Crystal; Space group; System; Method; Result
monoclinic CdSnSi₂O₇; C2, monoclinic; under biaxial strain of +1.5% in the (001) plane, other dimensions fixed; MACE-MPA-0 (machine-learned potential); "energy relative to the unstrained cell 5.444 meV/atom; mean in-plane stress, positive in tension 4.568 GPa"
h-BN; P63/mmc; +2% biaxial strain in the (0001) plane; GLLB-SC; electron effective mass 0.67 m_e
SrMnAsBi; I4/mmm; -; PBE; largest spin moment on one atom 3.648 μB
cubic Pb₂SnTiO₆; Fm3̄m, cubic; at 3 GPa; PBEsol+SOC; bulk modulus 190 GPa